We ran r²SCAN on Cu3Si4 (I4/mmm) and found that its volume is 13.5 Å³ per atom.

When TiVGe (I4/mmm) is calculated with PBEsol, the density of states within about 0.2 eV of the Fermi level is 0.571 states/eV per atom, the shear modulus (Hill average) is 64.78 GPa, the Young's modulus (Hill average) is 171.6 GPa, the Drude plasma energy (mean over directions) is 3.803 eV, the Drude plasma energy (in the basal plane) is 4.012 eV and the Drude plasma energy (along c) is 3.348 eV.

When AcF2I (P-3m1) (-1.6% [1-100] uniaxial strain) is calculated with HSE06+D3(BJ), the volume is 23.1 Å³ per atom.

When Ca3ZnO4 (Cmmm) (-2.4% [001] uniaxial strain) is calculated with rigid-ion Morse (force field), the energy relative to the unstrained cell is 3.092 meV/atom and the uniaxial stress, positive in tension is -3.293 GPa.